the reaction CH2CHCH2* → CH2CHCH* + H* on Mo(110) by optB88-vdW//rev-vdW-DF2 (remark: the same calculation in rev-vdW-DF2 missed its lab check) -> activation barrier relative to the adsorbed reactant 0.54 eV
reaction Sc(CH3NCH2)* → Sc* + CH3NCH2* on Al/Sc-terminated Al3Sc(111) by harmonic transition-state theory on RPBE//rev-vdW-DF2 (remark: the saddle is mainly another motion than the bond's breaking) -> log10 of the forward rate constant in s⁻¹ at 200 °C 1.2, log10 of the forward rate constant in s⁻¹ at 300 °C 3.1, log10 of the forward rate constant in s⁻¹ at 400 °C 4.5, lg(k_rev/s⁻¹) at 300 °C, site-normalised, unit coverages 8.1
amorphous-phase Ga2O3, Ga atom (bonded to 4 O; 3.43 Å from the defect) at interstitial H (charge -1; as a hydroxyl; nearest metals Ga at 2.4 Å, Ga at 2.7 Å, Ga at 2.8 Å, Ga at 2.9 Å and Ga at 3.1 Å) by HSE06 on r2SCAN geometries (remark: such values missed their lab check; a learned potential made the glass; metals trap two of the electrons, and in HSE06 such forms are almost never as stable as charge +1) -> ⁷¹Ga quadrupolar coupling constant C_Q 23.3 MHz
zinc oxide, N–vacancy defect pair (N_O–v_O), charge 0, spin 1/2, about Cs symmetry, nucleus: N with 4 Zn at 1.87 to 1.96 Å, part of the defect, 4.55 Å from the atom with the most spin by DD-PBE0 on HSE06 geometries (remark: this charge is never the stable one) -> ¹⁴N Fermi contact hyperfine constant 9.77 MHz, b(¹⁴N) in A∥ = a + 2b 3.60 MHz, ¹⁴N NQCC 0.98 MHz, ∫(ρ↑ − ρ↓) dV over the atom's Voronoi cell 0.071 electrons
BN (space group F-43m), interstitial H, charge 0, spin 1/2, about C3v symmetry, nucleus: N with 4 B at 1.55 to 1.56 Å, 3.66 Å from the atom with the most spin, mean of 3 alike by r2SCAN on HSE06 geometries -> ¹⁴N NQCC -0.23 MHz, ∫(ρ↑ − ρ↓) dV over the atom's Voronoi cell 0.010 electrons
CH3NCO adsorbate on Ru(10-11) by optB88-vdW//rev-vdW-DF2 (remark: the same calculation in rev-vdW-DF2 missed its lab check) -> ΔE_ads (negative for stable adsorption) -2.14 eV, formation energy (gas-phase reference states: CH4, NH3, H2O, H2) 1.44 eV
transition state in the aqueous oxidation of the Si-Ge bond of Si(GeH3)(OH)2-GeH3 (a cluster model of SiGe) by H2SO5, 3 further explicit waters, etchant at 1 mol/L, its parts already together, one-step oxidation; at this point: Si-O forms, Ge-O forms, Si-Ge breaks, O-O breaks and 2 H transfers by B3LYP-D4/C-PCM (remark: a structure keeps a stray imaginary mode) -> Si-Ge bond distance (bond to the leaving group) 2.480 Å, magnitude of the imaginary vibrational frequency 539 cm⁻¹, internuclear distance of the nascent Si–O bond 2.065 Å, angle between the incoming and leaving groups at the reaction center 73 degrees
5-layer stack of WSe2 in AbA BcB CbC BcB CbC stacking, stacking sequence read from the bottom up, capital letters denote anions by DFT (LDA) (remark: not checked against measurements; the LDA lacks long-range dispersion) -> interlayer E_bind (per interface) 13.18 meV Å⁻²
an isolated pair of neutral B and Na atoms, lowest electronic state found, spin-unrestricted by scalar-relativistic r2SCAN -> total spin squared ⟨S²⟩ at an interatomic distance of 0.25 Å 2.12, total spin squared ⟨S²⟩ at an interatomic distance of 0.3 Å 6.00, total spin squared ⟨S²⟩ at an interatomic distance of 0.35 Å 2.00, total spin squared ⟨S²⟩ at an interatomic distance of 0.4 Å 2.00, total spin squared ⟨S²⟩ at an interatomic distance of 0.45 Å 2.00, total spin squared ⟨S²⟩ at an interatomic distance of 0.5 Å 2.00
IGZO (space group P2/m), F–F defect pair (F_O–F_i), Ga and Zn in ordered rows, defect charge 0, O site: O–Ga 1.89–1.90 Å (×2), O–Zn 1.99–2.34 Å (×2) by DFT-r2SCAN -> q_Bader(O) for one atom 4.0 Å from the defect center -1.30 e, q_Bader(Ga) for one atom 4.6 Å from the defect center 1.92 e, q_Bader(O) for one atom 5.0 Å from the defect center -1.31 e, q_Bader(O) for one atom 5.4 Å from the defect center -1.31 e
amorphous Ta2O5 surface with an OH density of 4.7 nm⁻², reaction C4H12NSi* + H2 → C4H13NSi + H* at a full inhibitor layer of bis(dimethylamino)dimethylsilane (bound by SiMe2(NMe2)2 + H* → SiC4H12N* + C2H7N; 3.1 per nm²), simulation cell cross-section 1.27 nm² by HSE06-D3(BJ)//r2SCAN+rVV10 (remark: r2SCAN+rVV10 missed its lab check on layers' densities and losses; one patch of a glass that a learned potential made; the slab has a lower form) -> reaction energy including product desorption, relative to the separated reactants 1.55 eV
dissociative electron capture by AsN yielding As⁻ + N in the gas phase, parent molecule: arsenic mononitride by PBE0-D3(BJ)//ωB97X-D3(BJ) (remark: not checked against measurements) -> Eth (thermochemical, 0 K) 3.74 eV